Computed values

Formula, Space group, Case, Method, Remark, ΔE_sub [eV]
ordered Hg₀.₅Zn₀.₅S, #156, "point defect As_S (site 1 of 6), 1 in 18", r²SCAN+rVV10, -, 1.84
ordered Mg₀.₇₅Zn₀.₂₅O, #65, "point defect Ga_Zn, 1 in 4", PBE, -, 1.44
zinc iodide (ZnI₂), -, "point defect S_I in a sheet, 1 in 24", PBEsol, -, 1.49
ordered Si₀.₅Ge₀.₅, #156, "point defect S_Ge (site 3 of 6), 1 in 18", PET-OMat-S (machine-learned potential), -, 1.27
Ga₃AlAs₃Sb, #6, "point defect Cd_Al, 1 in 4", PBEsol, doubtful, 1.00
CSi7, Pmm2, "In substituting for C, 1 in 4", AM05, doubtful: it includes the strain energy of another functional's geometry, 0.16
LiCu₃Al₄O₈, #5, "point defect Pb_Al (site 1 of 3), 1 in 8", r²SCAN, doubtful: it includes the strain energy of another functional's geometry, 5.59
cubic rhenium trioxide, -, "point defect N_O, 1 in 24", PBE, doubtful: it includes the strain energy of another functional's geometry, 2.74
WMoO2S2, P-6m2, "F substituting for S, 1 in 8", PBE+D3(BJ), -, -0.73
PdNiSi, #157, "point defect Zn_Si (next to 6 Ni and 3 Pd), 1 in 9", PET-OMAD-S (machine-learned potential), -, 1.67
tantala (Ta₂O₅), #65, "point defect N_O (site 3 of 3), 1 in 20", r²SCAN+D3(BJ), doubtful: it includes the strain energy of another functional's geometry, 4.68
In₂Ga₂SSe₃, #156, "point defect Zn_Ga (site 2 of 2), 1 in 8", PBE+D3(BJ), doubtful, 0.62
ordered Ge₁.₅Si₁.₅C, #156, "point defect Sb_Ge (next to 1 Ge and 3 Si), 1 in 12", vdW-DF-cx, doubtful: it includes the strain energy of another functional's geometry, 1.26
GeSb₂S₄, #160, "point defect Sn_Sb (site 1 of 2), 1 in 8", LDA, -, -0.54
t-zirconium dioxide, -, "point defect Sb_Zr, 1 in 8", PET-OMat-S+D3(BJ) (machine-learned potential), -, 7.23
tungsten digermanide (WGe₂), #139, "point defect Al_Ge, 1 in 18", MACE-MPA-0 (machine-learned potential), -, -0.61
Mg₂ZnO₃, #71, "point defect Ga_Zn, 1 in 5", PET-OMat-S (machine-learned potential), -, 1.31
Ge3Si3N8, P-6, "Al substituting for Ge, 1 in 6", PET-OMat-S+D3(BJ) (machine-learned potential), -, -1.46
3R-CaSi2, R-3m, "As substituting for Si, 1 in 32", r²SCAN, -, -0.20
cadmium chloride (CdCl₂), -, "point defect Br_Cl in a sheet, 1 in 24", r²SCAN, -, 0.26
Al₃Ta₃N₈, #166, "point defect P_N (next to 3 Al and 1 Ta), 1 in 16", SevenNet-l3i5 (machine-learned potential), -, 2.69
Mg₂SnSiN₄, #5, "point defect Al_Sn, 1 in 4", MACE-MPA-0+D3(BJ) (machine-learned potential), -, -2.03
NbSiC2, P3m1, "Sc substituting for Nb (site 2 of 2), 1 in 8", LDA, doubtful: it includes the strain energy of another functional's geometry, -0.18
InGa₃Se₂S₂, #156, "point defect Pb_In, 1 in 4", PBE+D3(BJ), -, 1.59